Calculated properties

At the MACE-MPA-0 (machine-learned potential) level, Ti3NbB4 (space group Pm) shows a volume per atom of 10.8 Å^3/atom.
According to r2SCAN+rVV10, hexagonal SbB₂N₃ (space group P6₃/mcm) (remark: doubtful: it includes the strain energy of another functional's geometry) has an E_form of -0.46 eV atom⁻¹.
At the PBE+D3(BJ) level, hexagonal ordered InSe₀.₅S₀.₅ (space group P-6m2) (P-6m2 site ordering, fraction of unlike pairs = 0%) shows an E_form of -0.53 eV atom⁻¹.
According to DFT (r2SCAN), GaAl2Sb3 (space group Cc) (remark: doubtful: it includes the strain energy of another functional's geometry) has an E_form of -0.27 eV atom⁻¹.
According to DFT (r2SCAN), Fe2Ru3Ni3 (space group Pmmm) has a near-Fermi-level density of states (DOS, window half-width ≈ 0.2 eV) of 0.785 states/eV per atom, a spin polarization near the Fermi level of -3.08 % and a highest spin magnetic moment among all atomic sites of 2.891 μB.
According to optB88-vdW, orthorhombic PtCs₂Cl₃F₃ (space group Fmm2) has a volume per atom of 25.0 Å^3/atom.
At the GFN1-xTB (tight binding) level, wurtzite Si₀.₅Ge₀.₅ (under uniaxial strain of -3.6% in the [0001] direction) shows a lowest optical phonon frequency at Γ (imaginary shown as negative) of 55.45 cm⁻¹.
According to DFT-PBEsol, β-quartz GeO2 (space group P6222) has a conduction-band effective mass of 0.39 m0.